MoOF₄ on Si-precovered Mo(110) (10.7 Si/nm²), A = 1.12 nm² by optB88-vdW//rev-vdW-DF2 (remark: the same calculation in rev-vdW-DF2 missed its lab check on clean surfaces) => surface binding energy of the adsorbate, Eb (negative if bound) -0.96 eV
β-Si₃N₄ (101̄0) surface without adsorbates, Cl atom (bonded to Si of the surface; one of 2 alike) of reacted ZrCl4 (split into Cl2Zr (on N and Si) and 2 × Cl (on Si)), at a coverage of 0.76/nm² by PBEsol ΔSCF on r²SCAN+rVV10 geometries (remark: its lab check passed, but had no case like this; other products may be lower) => Cl 2p3/2 BE (vs. E_vac of the adsorbate-free surface, one-point calibration to experiment) 205.28 eV
elementary step Si₂H₆* → SiH₃SiH₂* + H* on the Co/Si-terminated CoSi(100) surface precovered by 3.2 Me-amd nm⁻², 1.56 nm² cell, Me-amd: N,N'-dimethylacetamidinate by harmonic transition-state theory on r²SCAN+rVV10//rev-vdW-DF2 (remark: the same calculation in rev-vdW-DF2 missed its lab check on clean surfaces' barriers; the layer has a lower arrangement that the search missed; the slab's lower magnetic state isn't used) => log10(sr) at 300 °C, with sr the reactive sticking coefficient without blocking by the layer 0.0
CH₃C(CH)O* → CH₂C(CH)O* + H* on Al/Ru-terminated RuAl(110) by harmonic transition-state theory on rev-vdW-DF2 (remark: this method missed its lab check on barriers) => log10 of the forward rate constant in s⁻¹ at 200 °C 6.9, log10 of the forward rate constant in s⁻¹ at 300 °C 7.9, log10 of the forward rate constant in s⁻¹ at 400 °C 8.6, log₁₀(k_−1/s⁻¹), reverse step, per site with θ = 1 for each reacting adsorbate, T = 300 °C 6.9
amorphous phase of In-Ga-Zn-O with 2:1:3 cation stoichiometry, Zn atom (bonded to 5 O at 1.92 to 2.40 Å), undefected host, quenched structure no. 6 by r²SCAN with semicore states (remark: such values missed their lab check; a learned potential made the glass; the sign means little, as η is near 1) => ⁶⁷Zn NQCC (C_Q) -22.5 MHz
reaction of [Zn(H₂O)₆]²⁺ with C₆H₁₂NO₄⁻ in water to give [Zn(C₆H₁₂NO₄)(H₂O)₂]⁺ and 4 H₂O, ligand, in any protonation state: bicinate by ωB97M-V/C-PCM//B3LYP-D4 with no outer waters (remark: the same calculation in ωB97M-V/SMD missed its lab check) => log10 K_assoc at T = 25 °C 18.9
clean Pt(111), C atom (in C3NiO3; bonded to O and Ni, and to Pt of the surface; one of 2 alike) of the adsorbed product of the step Ni(CO)4 → Ni(CO)3* + CO*, at a coverage of 0.94/nm² by r²SCAN ΔSCF on r²SCAN+rVV10 geometries (remark: its lab check passed, but had no case like this; the program warned about the relaxation's electronic state; the product may have lower forms) => C 1s binding energy (referenced to the Fermi level, calibrated to one measured line) 285.93 eV
HZO (Pc), N_O center, O position, neighbour shell 2 Hf + 2 Zr averaging 2.19 Å, spin moment 0 μB at q = +5, 1 μB at q = +4, metastable at q = +5 by HSE06 (remark: it has rearranged away from the named sites; one charge is never the lowest (negative U); an unsure charge correction; a lower structure may be missing; the host itself traps this carrier about as well) => charge-state transition level (5+/4+) referenced to the VBM 0.33 eV, charge-state transition level (5+/4+) under the CBM 5.29 eV
otherwise H-terminated diamond (110) surface, reaction C2H4(g) → C2H4* (addition to dangling bonds; one C atom bonds to the bare site) at a bare C atom, adjacent C-H group, surface supercell of 1.07 nm² by r²SCAN+rVV10 => TS distance between the two C atoms that become bonded 2.12 Å, lower bound on ν_imag at the transition state 428 cm-1
near-interface V_Ga, fully strained (pseudomorphic) Al₀.₂₅Ga₀.₇₅N on GaN(0001), 3.6 Å inside GaN from interface 1 (GaN Ga face (0001) against Al₀.₂₅Ga₀.₇₅N), bonded to 4 N, EF at the top of the GaN valence band, μ_Ga = μ(α-Ga) by r²SCAN (remark: one site in one model; not checked against measurements) => formation energy of the defect with charge q = 0 7.44 eV, formation energy of the defect with charge q = -1 8.39 eV, formation energy of the defect with charge q = -2 9.73 eV, formation energy of the defect with charge q = -3 11.47 eV
amorphous In-Ga-Zn oxide (In:Ga:Zn = 1:2:1), Zn atom (neighbours O at 1.88, 1.90, 1.94 and 2.20 Å; nearest metal Ga at 2.83 Å; 3.06 Å from the defect) at interstitial H (charge +1; as a hydroxyl; nearest metals Ga at 2.4 Å, Ga at 2.8 Å, Ga at 2.8 Å, Zn at 2.8 Å and Ga at 2.9 Å) by r²SCAN ΔSCF (remark: not checked against measurements; a learned potential made the glass; includes a lasting rearrangement of the glass; without the cell's charged background, about 0.2 eV higher per unit of positive charge) => Zn 2p core-level binding energy shift relative to the Zn average in the defect-free film -0.37 eV
F-43m AlAs host with germanium incorporated at 3.12% of the arsenic lattice positions (6.8×10²⁰ cm⁻³), periodic charge-neutral doping, pristine r2SCAN lattice constants, SOC not included by r²SCAN (remark: not checked against measurements) => EV − EF (undoped host with the same number of holes in jellium) 0.143 eV
atomic hydrogen (one atom) on freestanding 1L 1H-MoS₂ with one vacancy in the top S sublayer by RPBE-D3(0) on r²SCAN+rVV10 geometries (remark: r2SCAN+rVV10 missed the one such barrier measured; partly strain, at r2SCAN+rVV10's lattice constant) => penetration barrier from the upper side, relative to the initially adsorbed state 2.00 eV, penetration barrier from the lower side, relative to the initially adsorbed state 0.71 eV, TS energy for crossing the sheet (free-atom reference) -0.50 eV, permeation transition-state energy relative to ½ H₂ 1.78 eV, ETS for crossing the sheet vs an adatom on the pristine sheet 0.18 eV
4H-SiC(0001) with one H on each top Si atom, after adsorbing 4.1 HF per nm², removal of one surface atom as SiHF2(g), cell area 0.98 nm² by r²SCAN+rVV10 (remark: not checked against measurements; a rebuilt layer, which a real surface needn't reach; an upper bound; on the hexagonally stacked one of this polytype's two terraces) => minimum removal energy over the sites sampled, any ligands coming from the surface 4.08 eV
amorphous In-Ga-O with In:Ga = 1:5, Ga atom (bonded to 4 O at 1.81 to 1.88 Å), undefected host, quenched structure no. 7 by r²SCAN with semicore states (remark: such values missed their lab check; a learned potential made the glass; the sign means little, as η is near 1) => ⁷¹Ga NMR quadrupolar coupling parameter C_Q -18.4 MHz
bare α-Al2O3(1-102), etch step *OH + *OH → *O + H2O(g) (H2O forming from OH and a neighbouring OH; once the site has reacted with 2 HCl), 1.22 nm² cell by HSE06-D3(BJ)//r²SCAN+rVV10 (remark: not checked against measurements; a better way to the gas may need less) => E_des of the gaseous product 2.47 eV
the gas-phase protolysis WBr5 + (CH3)3CNH2 → W((CH3)3CNH)Br4 + HBr by PBE0-D3(BJ)//ωB97X-D3(BJ) (remark: the same calculation in ωB97M-V missed its lab check on activation energies; strong spin-orbit coupling is left out) => activation enthalpy ΔH‡ at 298 K for the doublet pathway from isolated reactants 13.8 kJ/mol
reaction Ru(CH2CHCH2)2(cod)* + O* → Ru(CH2CHCH2)2* + cyclo[CH(O)CH2CH2CHCHCH2CH2CH]* on Ru(0001) precovered with 7.5 O per nm², 1.59 nm² cell, cod: 1,5-cyclooctadiene by r²SCAN+rVV10//rev-vdW-DF2 (remark: the same calculation in rev-vdW-DF2 missed its lab check on clean surfaces' barriers; only an estimate, as no saddle converged; the clean surface's cell may differ in width; the clean surface's value is doubtful) => ΔΔE_TS (covered − clean, each vs. gas phase) 2.38 eV
amorphous Ga-Zn-O with Ga:Zn = 5:1, Ga atom (bonded to 4 O; 2.87 Å from the defect) at interstitial H (charge -1; as H on metal; nearest metals Ga at 1.6 Å, Zn at 2.2 Å, Zn at 2.8 Å, Ga at 2.9 Å and Ga at 3.0 Å) by LAK on r²SCAN geometries (remark: such values missed their lab check; a learned potential made the glass; usually not the lowest form at this charge) => ⁷¹Ga NMR quadrupolar coupling parameter C_Q 25.0 MHz
amorphous Ga-Zn oxide (Ga:Zn = 2:1), O atom (bonded to 2 Ga; to 3 Ga without the defect; 3.73 Å from the defect) at interstitial H (charge -1; as a hydroxyl; nearest metals Zn at 2.3 Å, Ga at 2.4 Å, Ga at 2.5 Å, Zn at 2.6 Å and Ga at 3.3 Å) by r²SCAN (remark: not checked against measurements; a learned potential made the glass; it may ionize in a larger cell; metals trap two of the electrons; without the cell's charged background, about 0.2 eV higher per unit of positive charge; with the core hole its sign may differ) => O 1s BE shift (initial state only) vs. mean O BE of the defect-free film -0.53 eV, initial-state O 1s core-level shift (CLS) from the same atom's binding energy in the pristine structure -0.79 eV
germanium, V_Ge–Hᵢ pair, at the measured lattice, charge 0, spin 1/2, about Cs symmetry, nucleus: Ge with 4 Ge at 2.45 to 2.47 Å, 4.17 Å from the atom with the most spin, mean of 2 alike by HSE06 (remark: probably depends on the cell's size; sensitive to the k-mesh; rough, as it's sensitive to the k-mesh; the isotropic part lacks core polarization) => smallest-magnitude principal value of the ⁷³Ge hyperfine tensor -4.25 MHz, ⁷³Ge A-tensor principal component (second largest in magnitude) -4.52 MHz, principal component of A(⁷³Ge) with the largest absolute value -11.9 MHz
near-interfacial N-DB (backed by 2 Si, F added) in the Si₂N₂O/Si(001) stack, in the amorphous Si₂N₂O, 4.6 Å away from interface 1 by r²SCAN (remark: one site in one model; the site was built around H, so may be tight; a lower structure may be missing; not checked against measurements) => defect passivation energy with chemical potentials set by F₂ molecules (Fermi energy at Si midgap, negative if exothermic) -0.92 eV, reaction energy for passivation by HF with release of 1/2 H₂ (EF at Si mid-gap, negative = exothermic) 1.90 eV
magnesia, Hg_Mg center, μ_tot(q = +1) = 1 μB, μ_tot(q = 0) = 0 μB by HISS (remark: this method missed its lab check) => charge-state transition level (1+/0) referenced to the VBM 1.43 eV, charge-state transition level (1+/0) under the CBM 6.38 eV
amorphous In-Ga-O with In:Ga = 2:1, In atom (bonded to 6 O; 3.42 Å from the defect) at interstitial H (charge -1; as a hydroxyl; nearest metals In at 2.5 Å, Ga at 2.6 Å, In at 2.6 Å, In at 2.7 Å and In at 3.3 Å) by r²SCAN (remark: not checked against measurements; a learned potential made the glass; metals trap two of the electrons, and in HSE06 such forms are almost never as stable as charge +1; without the cell's charged background, about 0.2 eV higher per unit of positive charge; with the core hole its sign may differ) => In 1s BE shift (initial state only) vs. mean In BE of the defect-free film -0.39 eV, initial-state In 1s core-level shift (CLS) from the same atom's binding energy in the pristine structure -0.03 eV
TiN(111) capped by a complete NH layer occupying the next N layer's sites, reaction N-Ti(NEtMe)3* + NH3 → N-Ti(NH2)(NEtMe)2* + HNEtMe (co-reactant's ligand exchange; following N-H* + Ti(NEtMe)4 → N-Ti(NEtMe)3* + HNEtMe; the grafted Ti is bonded to one N of the surface), surface supercell of 0.93 nm² by r²SCAN+rVV10 => ΔZPE‡ (transition state minus adsorbed state) -0.04 eV, ZPE contribution to the saddle-point energy relative to the separated reactants 0.01 eV, change in the pre-reaction adsorption energy on including ZPE 0.05 eV, change in the reaction energy on including ZPE, for separated reactants going to separated products 0.08 eV
reaction Ir(CH₂CHCH₂)(CO)₃* + O* → Ir(CH₂CHCH)(CO)₃* + OH* on Ir(211) precovered with 7.7 O per nm², A = 1.82 nm² by RPBE//rev-vdW-DF2 (remark: only an estimate, as no saddle converged; the clean surface's cell may differ in width) => ΔΔE_TS (covered − clean, each vs. gas phase) 2.79 eV
R3m phase of InGaZnO₄ with selenium impurities occupying 1.56% of the oxygen lattice sites (7.7×10²⁰ per cm³), crystal with Ga and Zn in separate layers, periodic array of neutral dopants, site beside 1 Ga and 3 Zn, at the undoped r2SCAN lattice, site symmetry 3m by r²SCAN (remark: not checked against measurements; another form is close in energy, and other methods may prefer it) => relative c-axis expansion expected on cell optimization 0.667 %, lattice strain perpendicular to the c axis upon cell relaxation 0.250 %, lattice strain Δa/a0 normalised by the number of dopant atoms per unit volume 5.08 Å3, calculated ΔEg from dopant-induced strain only -0.052 eV
NH₃* + Cl* -> NH₂* + HCl* step on the Al-terminated NiAl(100) slab by harmonic transition-state theory on rev-vdW-DF2 (remark: this method missed its lab check on barriers; a lower minimum lies just before the saddle; a reactant or product has no intact minimum) => log10 of the site-normalized forward rate constant in s⁻¹ at unit coverages, 200 °C -5.1, log10 of the site-normalized forward rate constant in s⁻¹ at unit coverages, 300 °C -2.1, log10 of the site-normalized forward rate constant in s⁻¹ at unit coverages, 400 °C 0.0
a 4-atom Bi cluster on bare ZrN(100), lowest form found, unreacted with the surface by PBEsol (remark: the same calculation in r2SCAN+rVV10 missed its lab check) => energy gain per atom on clustering of isolated adatoms (positive if clustering is favorable) 0.00 eV, cohesive energy per atom of the adsorbed cluster, including its bonding to the surface, vs. free atoms (positive = bound) 3.08 eV, ΔE of fission into supported clusters of size 2 and 2 0.93 eV
zinc-blende SiGe (F-43m), Ga on Si's site next to Ga on Si's site, an ordered alloy, charge -1, spin 1/2, about C2v symmetry, nucleus: Ga with 4 Ge at 2.42 to 2.45 Å, part of the defect, 2.44 Å from the atom with the most spin, mean of 2 alike by HSE06 (remark: the cell is far too small for this state; the isotropic part lacks core polarization) => ⁶⁹Ga A-tensor eigenvalue of least magnitude 15.9 MHz, ⁶⁹Ga A-tensor eigenvalue of intermediate magnitude -44.3 MHz, principal value of A(⁶⁹Ga) with the greatest magnitude -45.4 MHz
amorphous phase of In-Ga-Zn-O with 10:1:1 cation stoichiometry, Ga atom (with a share of the trapped electrons; neighbours O at 1.86, 1.88 and 1.96 Å; nearest metal In at 2.78 Å; 1.81 Å from the defect) at an O vacancy (charge 0; the missing O was bonded to 2 In and 1 Ga; nearest metals In at 1.7 Å, Ga at 1.8 Å, In at 2.6 Å, Zn at 3.7 Å and Ga at 3.8 Å) by HSE06 on r²SCAN geometries (remark: such values missed their lab check; a learned potential made the glass) => ⁷¹Ga NMR quadrupolar coupling parameter C_Q 16.9 MHz, EFG asymmetry parameter η 0.44
bare Co(0001), ordered monolayer of the carboxylic acid C7H5F9O2 (R-COOH → RCOO* + ½ H2, R = 1H,1H,2H,2H-perfluorohexyl), 2.72 molecules per nm², 1 per cell by rev-vdW-DF2 (remark: this kind of calculation missed its lab check) => SAM thickness (uncoated surface's top atom to molecules' top atom, H atoms excluded) 9.0 Å